RPBE on r²SCAN+rVV10 geometries gives a shorted capacitor of polar (Pca21) ZrO2 (001) between Mo(110) electrodes (8 cation planes thick, bcc Mo strained to fit the film, abrupt single-domain model, polarization counted from cubic fluorite, with 1/2 O added for each outermost cation at its top interface) (remark: not checked against measurements; such voltages were far off in lab checks, mostly with the wrong sign) a built-in voltage (top electron barrier minus bottom, at zero displacement field) of -0.11 V.
r²SCAN+rVV10 gives (001)-oriented polar orthorhombic Hf0.5Zr0.5O2 (space group Pca2_1) between short-circuited oxygen-terminated IrO2(100) electrodes (8 cation planes thick, ordered alloy, rutile IrO2 strained to fit the film, abrupt single-domain model, polarization counted from cubic fluorite, with 1/2 O removed and 1/2 F added for each outermost cation at its top interface) (remark: not checked against measurements; an electrode reconstructed; such voltages were far off in lab checks, mostly with the wrong sign) a built-in voltage (top electron barrier minus bottom, at zero displacement field) of -0.42 V.
TASK on r²SCAN+rVV10 geometries predicts that a shorted FeCAP made of (111)-oriented Pca21 HfO2 and Ru(0001) electrodes (6 cation planes thick, hcp Ru strained to fit the film, abrupt single-domain model, polarization counted from cubic fluorite, with 1 O removed for each outermost cation at its top interface) (remark: not checked against measurements; such voltages were far off in lab checks, mostly with the wrong sign) has a built-in voltage (top electron barrier minus bottom, at zero displacement field) of -0.51 V.
RPBE on r²SCAN+rVV10 geometries predicts that a shorted capacitor of polar (Pca21) Hf0.5Zr0.5O2 (111) between Ir(111) electrodes (6 cation planes thick, ordered alloy, fcc Ir strained to fit the film, abrupt single-domain model, polarization counted from cubic fluorite, with 1/2 F added for each outermost cation at its top interface) (remark: not checked against measurements; such voltages were far off in lab checks, mostly with the wrong sign) has a built-in voltage (top electron barrier minus bottom, at zero displacement field) of 0.13 V.